Computed values

SCAN+rVV10 run on Au2Al [Cmmm] finished: volume = 15.9 Å³/atom
HSE06 run on Cs2SrMnI5Br [I4mm] finished: theoretical band gap = 3.79 eV
PBEsol run on AlPO4 [P21] finished: heat of formation = -2.68 eV/atom [measured: AlPO4 (phase not stated): formation enthalpy -1733.8 kJ/mol (single crystal, 298 K)]
r²SCAN+D3(BJ) run on Cd2AlNO2 [Cmc2_1] (remark: without LO-TO splitting) finished: highest Γ-point phonon frequency = 804 cm⁻¹
HSE06 run on Tl3In5S4 [P3m1] finished: volume = 28.5 Å³/atom
HISS run on VAg [P4/nmm] finished: volume = 15.3 Å³/atom
HSE06 run on ScIn2YN4 [C2/m] finished: theoretical band gap = 2.93 eV
CHGNet 0.3.0 (machine-learned potential) run on Ni4Au [R-3m], external pressure of 4 GPa finished: volume = 12.3 Å³/atom
r²SCAN+rVV10 run on ordered Hf0.5Ti0.5Se2 [C2/c] finished: avg. distance from Se to its 3 NNs = 2.612 Å
HSE06 run on Lu6Al2O [Fm-3m] finished: electronic DOS in a window of about ±0.2 eV centered on the Fermi energy = 0.673 states/eV per atom, modulus of rigidity (Hill average) = 46.53 GPa, polycrystalline Young's modulus (Hill) = 113.9 GPa, C11 = 114.7 GPa, C12 = 46.05 GPa, C44 = 57.04 GPa
r²SCAN run on Mg2Cd2ZnS5 [I-4m2] finished: theoretical minimum direct band gap = 2.446 eV
HSE06 run on V2MoO8 [Cmm2], uniaxial strain ∥ [001]: +2%, transverse dimensions constant (remark: doubtful: it relaxed to a cell whose proportions differ from the given one's by over 8%) finished: theoretical band gap = 2.69 eV